Computed values

Within TASK, an As vacancy near the interface of pseudomorphic In0.5Ga0.5P on GaAs(001) (4.9 Å into the GaAs from interface 1, at a site bonded to 4 Ga) (remark: one site in one model; a metastable level in HSE06; the defect moves or rebonds away from this site; not converged with the cell's size; the same calculation in HSE06 missed its lab check) is found to have a (-1/-2) charge transition level above the VBM of GaAs of 1.01 eV and a (-2/-3) charge transition level above the VBM of GaAs of 0.58 eV.

Within r2SCAN+rVV10, an O atom (bonded to C, and to Ru of the surface; one of 4 alike) of intact adsorbed dicobalt hexacarbonyl tert-butylacetylene on adsorbate-free Ru (0001) facet (adsorbed at a surface density of 0.63 × 10¹⁴ per cm²) (remark: partly dissociated, with a bond stretched by over 18%) is found to have a bonded O–C distance of 1.24 angstrom, a d(O–Ru_surf) of 2.15 angstrom and a z coordinate relative to the highest non-hydrogen atom of the slab without adsorbate of 2.1 angstrom.

Within DFT (r2SCAN), an O atom (bonded to 4 Zn; 3.05 Å from the defect) at an O vacancy holding one H (charge +1; as H on metal; the missing O was bonded to 1 Ga and 3 Zn; nearest metals Zn at 1.9 Å, Ga at 2.0 Å, Zn at 2.0 Å, Zn at 2.4 Å and Zn at 3.1 Å) in non-crystalline Ga-Zn oxide of metal composition Ga:Zn = 1:5 (remark: such values missed their lab check; a learned potential made the glass) is found to have a C_Q (e²qQ/h) of ¹⁷O of -1.80 MHz and an asymmetry parameter of the nuclear quadrupole interaction of 0.54.

Within G0W0@ωB97X-D3(BJ)//ωB97X-D3(BJ), gaseous AlH(NH2) (name: amidohydridoaluminium) (remark: not checked against measurements) is found to have an E$_{B}$ of occupied level 7 (numbered from the HOMO, degenerate levels grouped) of 16.5 eV and an E$_{B}$ of occupied level 8 (numbered from the HOMO, degenerate levels grouped) of 26.2 eV.

A Re-on-Hf substitution (Re$_\text{Hf}$) in ordered Hf$_{0.5}$Zr$_{0.5}$O$_{2}$ in No. 65 was studied in DD-RSH-CAM (remark: the carriers may be the host's own; a charge may not be stable), where its lowest charge state that is stable equals -3 e.

Within HSEsol, a Lu–Ta defect pair (Lu$_\text{Hf}$–Ta$_\text{Hf}$) in monoclinic hafnium oxide (global-minimum configuration found for each charge state) (remark: its two charges lie on unlike sites or axes; not checked against measurements) is found to have a charge-state transition level (0/-) referenced to the VBM of 4.84 eV, a d(E$_{T}$ − E$_{V}$)/dp, 0/-1 level of 23 meV/GPa and a pressure derivative of the (0/-1) level depth below the conduction-band minimum of -12 meV/GPa.

Within DFT (r2SCAN), Y-doped antipolar orthorhombic Pbca ZrO$_{2}$ with 12.5% Y on the cation sites and 3.12% charge-compensating O vacancies on the O sites (epitaxially strained to the (111) plane of the polar phase at 0% biaxial strain, in its own lowest-energy orientation, single Zr$_{28}$Y$_{4}$O$_{62}$ SQS) (remark: not checked against measurements) is found to have a calculated bandgap (counting any defect levels) of 4.17 eV.

A Na-on-Al substitution (Na$_\text{Al}$) in ordered In$_{0.5}$Al$_{0.5}$P in No. 115 (atoms exchanged with reservoirs of the pure elements) was studied in rev-vdW-DF2 with HSE06 band edges (remark: not checked against measurements), where its defect formation enthalpy with the Fermi energy at midgap equals 2.39 eV and its lowest-formation-energy charge state at midgap equals -2 e.

One N2 molecule in amorphous-phase Y$_{2}$O$_{3}$ (at one cell's bottleneck, in a ring of 4 Y and 4 O atoms, centred 1.4 Å from the nearest atom of the undisturbed glass, closest contact N to O 2.30 Å) was studied in r2SCAN+rVV10 (remark: not checked against measurements; a learned potential made the glass; bonds of the glass change; one of the path's saddles is unconfirmed, so the barrier may be too low; a lower path may be missing), where its permeation barrier (highest point on the lowest-barrier path through the glass, relative to the free gas) equals 3.32 eV, its diffusion barrier (highest point on the lowest-barrier path through the glass, relative to the lowest-energy site) equals 3.05 eV and its zero-point energy (ZPE) correction to the energy barrier for permeation equals 0.06 eV.

initially bare ZrN(100), after adsorbing 14.3 O per nm² (0.84 nm² cell) was studied in RPBE//r2SCAN+rVV10 (remark: a rebuilt layer, which a real surface needn't reach; the slab may be too thin), where its work function Φ equals 5.52 eV and its Δφ vs. the unmodified surface equals 3.39 eV.

Within DFT (r2SCAN), He trapped at a vacancy of Mo in MoN in Pnma (He next to 6 N and 4 Mo) (remark: rough, from a coarse k-mesh) is found to have a relaxation volume of -2.7 Å^3.

O_i near the SiO$_{2}$/Si$_{0.5}$Ge$_{0.5}$(001) interface, Si$_{0.5}$Ge$_{0.5}$ strained to Si (1.0 Å into the Si0.5Ge0.5 from interface 2, bonded to 2 Si at charge 0) was studied in hybrid DFT (HSE06) (remark: one site in one model), where its spin-only total magnetic moment of the supercell, charge state 0 equals 0.00 Bohr magnetons, its shortest bond length of the O atom, to Si, charge state 0 equals 1.599 angstrom and its IAO charge of the O atom, charge state 0 equals -0.92 e.

An O atom (neighbours Ga at 1.88 Å (which has 4 O), Ga at 1.98 Å (5 O), In at 2.20 Å (5 O), In at 2.61 Å (5 O); 2.25 Å from the defect) at an O vacancy (charge 0; the missing O was bonded to 3 In and 1 Ga; nearest metals In at 1.7 Å, In at 2.0 Å, In at 2.4 Å, Ga at 2.4 Å and Ga at 3.4 Å) in non-crystalline In-Ga oxide of metal composition In:Ga = 1:1 was studied in r2SCAN with half a core hole (remark: such values missed their lab check; a learned potential made the glass), where its change in oxygen K-edge X-ray absorption onset energy from that of the same atom without the defect equals -0.58 eV and its centre-of-gravity shift of the O K-edge absorption spectrum with respect to the same atom in the defect-free cell equals -0.69 eV.

One impact of a neutral 35 eV Ar atom on bare MgO(100) (incident along the normal, aimed at a point 0.1 Å from the middle of the widest gap between the top atoms, on a line that passes 1.40 Å from O at the top and 1.45 Å from Mg at the top, slab at 0 K, depths below the host's highest atom, negative above it) was studied in r2SCAN molecular dynamics (remark: one trajectory, not a mean), where its distance from the projectile to the nearest atom at 30.1 fs equals 1.79 angstrom, its distance from the projectile to the nearest atom at 44.3 fs equals 2.36 angstrom, its distance from the projectile to the nearest atom at 125 fs equals 1.93 angstrom, its distance from the projectile to the nearest atom at 152.3 fs equals 2.55 angstrom, its distance from the projectile to the nearest atom at 186 fs equals 3.48 angstrom and its distance from the projectile to the nearest atom at 207.9 fs equals 4.10 angstrom.

Within DFT (r2SCAN), an O atom (bonded to 2 Ga and 1 Zn; 3.81 Å from the defect) at an O vacancy holding two H (charge +2; as one H on metal and a hydroxyl; the missing O was bonded to 1 Ga and 2 Zn; nearest metals Ga at 1.7 Å, Zn at 2.1 Å, Zn at 2.1 Å, Zn at 2.9 Å and Zn at 3.8 Å) in non-crystalline Ga-Zn oxide of metal composition Ga:Zn = 1:1 (remark: such values missed their lab check; a learned potential made the glass) is found to have a C_Q (e²qQ/h) of ¹⁷O of 5.04 MHz and an asymmetry parameter of the nuclear quadrupole interaction of 0.65.

An O atom (neighbours Zn at 1.93 Å (which has 2 O), Zn at 1.94 Å (4 O), Ga at 2.04 Å (4 O), Zn at 2.14 Å (4 O); 2.66 Å from the defect) at an O vacancy holding one H (charge 0; as H on metal; the missing O was bonded to 1 Ga and 3 Zn; nearest metals Ga at 2.0 Å, Zn at 2.0 Å, Zn at 2.5 Å, Zn at 2.5 Å and Zn at 2.8 Å) in non-crystalline Ga-Zn oxide of metal composition Ga:Zn = 1:2 was studied in LAK on r2SCAN geometries (remark: not checked against measurements; a learned potential made the glass; this form is never the stable one in HSE06), where its A$_{iso}$(¹⁷O) equals -25.4 MHz, its ¹⁷O hyperfine principal value (smallest in magnitude) equals -16.8 MHz, its ¹⁷O HFC tensor principal value of intermediate magnitude equals -17.1 MHz and its principal ¹⁷O hyperfine coupling constant of largest magnitude equals -42.2 MHz.

Ge on Si's site next to a vacancy of O in α-quartz SiO2 in P3221 (net spin 0 μB at charge +2 and 1 μB at charge +1) was studied in HISS (remark: one charge is never the lowest (negative U); an unsure charge correction; such values missed their lab check), where its Franck–Condon shift d$_{FC}$ in charge state +2, from the geometry of charge state +1 equals 2.29 eV and its Franck–Condon shift d$_{FC}$ in charge state +1, from the geometry of charge state +2 equals 3.41 eV.

Within DFT (PBEsol), an uncharged 180° domain wall in SnS-type GeSe monolayer (at +4% strain along the armchair axis with the other axis held, started on a row with an upper metal, two walls per 6 cells) (remark: not checked against measurements; the wall may be at a saddle, and functionals differ widely) is found to have a domain wall formation energy (< 0 when stripe domains are lower in energy) of 58.74 meV/Å and a peak polar displacement between the walls normalised to that of the uniformly polarised layer of 0.86.

Within r2SCAN+rVV10//rev-vdW-DF2, RhCl(PF3)2 adsorbed on Rh(211) precovered with 7.9 NH per nm² (1.78 nm² cell) (remark: the same calculation in rev-vdW-DF2 missed its lab check on clean surfaces; an adsorbed state may be short-lived; it may split as it lands; the slab's lower magnetic state isn't used) is found to have an adsorption energy, with more negative values meaning stronger binding of -2.61 eV.

A Mg–O defect pair (Mg$_\text{Si}$–O$_\text{i}$) in beta-silicon nitride (charge -1, spin 1/2, about Cs symmetry, nucleus: Si with 4 N at 1.71 to 1.79 Å, 2.5 Å from the atom with the most spin, mean of 2 alike) was studied in DD-PBE0 on HSE06 geometries, where its atomic spin population (Voronoi partitioning) equals 0.009 electrons.

Within DFT (r2SCAN), Y-doped ZnO (P63mc, 1.39% of Zn sites substituted, 5.9×10²⁰ cm⁻³) (periodically repeated neutral dopants, lattice constants fixed at the undoped r2SCAN values, no SOC) (remark: not checked against measurements) is found to have a scattering potential of the dopant for conduction electrons (product of cell volume and r.m.s. matrix element, wave vector change 0.40 Å⁻¹, 0.54 eV from the band edge) of 31 eV Å³.

Within LAK on r2SCAN geometries, an O atom (bonded to 3 In at 2.16 to 2.18 Å) in non-crystalline In-Zn oxide of metal composition In:Zn = 5:1 (pristine, quenched model 5) (remark: such values missed their lab check; a learned potential made the glass) is found to have a C_Q (e²qQ/h) of ¹⁷O of 4.97 MHz.

In on Ga's site next to a vacancy of Ga in wurtzite GaN in P63mc (charge -2, spin 1/2, about Cs symmetry, nucleus: Ga with 4 N at 1.90 to 1.97 Å, 1.9 Å from the atom with the most spin, mean of 2 alike) was studied in r2SCAN on HSE06 geometries (remark: the isotropic part lacks core polarization; in a test radical the isotropic part was over 25% off the all-electron value), where its ⁶⁹Ga isotropic hyperfine coupling equals -91.5 MHz and its anisotropic part (A∥ − a$_{iso}$)/2 of the ⁶⁹Ga hyperfine interaction equals 0.82 MHz.

Cl on O's site in amorphous InGaZnO4 (cooled at 270 K/ps) (mean over sites, Fermi level at the conduction band minimum, against ½Cl2 and ½O2) was studied in DFT (r2SCAN) (remark: a learned potential made the glass; not checked against measurements), where its ΔE$_{f}$ (charge +1) equals 1.49 eV.